Formula; Symmetry; Functional; Result
Cu9Fe9S16; P-42m; r²SCAN; "absorptive part of the interband relative permittivity at 0.5 eV 6.4; absorptive part of the interband relative permittivity at 0.75 eV 5.9; absorptive part of the interband relative permittivity at 1 eV 5.5; absorptive part of the interband relative permittivity at 1.25 eV 12; absorptive part of the interband relative permittivity at 1.5 eV 14; absorptive part of the interband relative permittivity at 2 eV 17"
BaPd4Au8; I4/mmm, No. 139; r²SCAN; density of states at the Fermi energy including spin-orbit interaction 0.37 per eV per atom
UNpNiOs; F-43m; r²SCAN; density of states at the Fermi energy including spin-orbit interaction 0.60 per eV per atom
MoAs2S; C2/m; r²SCAN; "C_abs/V of a small sphere in water (400–700 nm) 9.5 μm²/μm³; C_abs/V of a small sphere in water (700–1350 nm) 4.0 μm²/μm³"
K2CaHgBr6; R3, No. 146; r²SCAN+rVV10; "density-of-states mass of conduction electrons 0.60 m0; conduction band effective density of states Nc at 300 K 1.2e+19 cm⁻³; energy separation to the next conduction band 2.79 eV; effective mass (holes) 1.9 m0; hole DOS effective mass 4.8 m0; effective valence band density of states (300 K) 2.6e+20 cm⁻³"
La3Pd12Ga; P4/mmm, No. 123; r²SCAN; "orbital-resolved DOS at EF for La 5d (eV⁻¹ per La atom) 0.40; orbital-resolved DOS at EF for La 4f (eV⁻¹ per La atom) 0.033; orbital-resolved DOS at EF for Pd 4d (eV⁻¹ per Pd atom) 0.19; orbital-resolved DOS at EF for Ga 4s (eV⁻¹ per Ga atom) 0.12; orbital-resolved DOS at EF for Ga 4p (eV⁻¹ per Ga atom) 0.14"
Y2Fe3Rh2B4; Fmmm, No. 69; r²SCAN; enthalpy of formation -0.48 eV/atom
TaAl; Cmcm; r²SCAN; "mean atoms-in-molecules (AIM) basin volume for Ta 18.8 Å^3; mean atoms-in-molecules (AIM) basin volume for Al 14.3 Å^3"
Cu3Au4Al2; C2/m, No. 12; r²SCAN; "number of electrons in occupied 3d states per Cu atom 9.8; centroid of the occupied Cu 3d PDOS (EF = 0) -2.95 eV; number of electrons in occupied 5d states per Au atom 9.7; centroid of the occupied Au 5d PDOS (EF = 0) -5.40 eV; number of electrons in occupied 3p states per Al atom 2.6; centroid of the occupied Al 3p PDOS (EF = 0) -4.66 eV"
La2RhZn3Ge4; P-4m2, No. 115; r²SCAN; "dNN(Zn–Ge) 2.48 Å; dNN(Rh–Ge) 2.53 Å; dNN(La–Ge) 3.32 Å"
In14SnBi; P4/mmm, No. 123; r²SCAN; "shear modulus of elasticity 3.3 GPa; elastic modulus 9.7 GPa; Poisson ratio (ν) 0.46; ρ_calc 7.47 g/cc; bulk modulus under hydrostatic loading 40.5 GPa; elastic anisotropy (universal index) 5.5"
YCoSn; Pnma, No. 62; r²SCAN; "electric field gradient Vzz at Y -3.71 ×10²¹ V/m²; EFG asymmetry (Y) 0.69; electric field gradient Vzz at Co 3.74 ×10²¹ V/m²; EFG asymmetry (Co) 0.29; Co quadrupolar coupling constant CQ (absolute value) 38.0 MHz; highest-frequency Co NQR line 8.07 MHz"
Ca2Ag3Zn4Al; P-4m2, No. 115; r²SCAN; D(EF) 0.46 per eV per atom
VFeZn; I4mm, No. 107; r²SCAN; "absorptive part of the interband relative permittivity at 0.5 eV 5.8; absorptive part of the interband relative permittivity at 0.75 eV 22; absorptive part of the interband relative permittivity at 1 eV 32; absorptive part of the interband relative permittivity at 1.25 eV 28; absorptive part of the interband relative permittivity at 1.5 eV 30; absorptive part of the interband relative permittivity at 2 eV 28"
CoSnS; P2_1/c, No. 14; r²SCAN shifted to the HSE06 gap; "calculated absorption onset relative to the band gap 0.36 eV; photon energy hν at the 10 per micron onset of direct absorption 1.03 eV; α at 589 nm (direct transitions only) 59 per μm; ideal solar cell efficiency η (thickness L = 0.5 μm, direct absorption) 8.5 %"
GdY3Fe4O12; Pm, No. 6; HSE; calculated bandgap 3.65 eV
Mg3TiO2(BO3)2; Pmc21; HSE; "calculated direct band gap 4.17 eV; calculated SOC-corrected band gap 4.15 eV"
Ba2SrGa2Si2; Immm, No. 71; r²SCAN; "orbital-resolved DOS at EF for Ba 5d (eV⁻¹ per Ba atom) 0.43; orbital-resolved DOS at EF for Sr 4d (eV⁻¹ per Sr atom) 0.37; orbital-resolved DOS at EF for Ga 4s (eV⁻¹ per Ga atom) 0.026; orbital-resolved DOS at EF for Ga 4p (eV⁻¹ per Ga atom) 0.19; orbital-resolved DOS at EF for Si 3p (eV⁻¹ per Si atom) 0.12"
Pt2ScO6; P-31m, No. 162; r²SCAN; "absorptive part of the interband relative permittivity at 3 eV 3.2; absorptive part of the interband relative permittivity at 5 eV 8.8"
scandium sesquisulfide; Pnma, No. 62; r²SCAN; "mean Bader effective charge QB of Sc 1.88 e; mean Bader effective charge QB of S -1.25 e"
Rb2NaRh3F12; R-3m; r²SCAN shifted to the HSE06 gap; "photon energy hν at the 1 per micron onset of direct absorption 3.45 eV; calculated absorption onset relative to the band gap 0.06 eV; photon energy hν at the 10 per micron onset of direct absorption 4.21 eV; α at 589 nm (direct transitions only) 0.00 per μm; ideal solar cell efficiency η (thickness L = 0.5 μm, direct absorption) 1.4 %"
C10H6Cl3NO2S; P-1, No. 2; r²SCAN+rVV10; "a-axis hole effective mass 3.1 m0; mh* (5° from b*) 24 m0"
Sr4PbO5; I4, No. 79; r²SCAN shifted to the HSE06 gap; "photon energy hν at the 1 per micron onset of direct absorption 4.04 eV; calculated absorption onset relative to the band gap 0.27 eV; photon energy hν at the 10 per micron onset of direct absorption 4.06 eV; α at 589 nm (direct transitions only) 0.00 per μm; ideal solar cell efficiency η (thickness L = 0.5 μm, direct absorption) 0.0 %"
CsRb2MoCl8; P2/m, No. 10; r²SCAN+U+rVV10; enthalpy of formation -1.63 eV/atom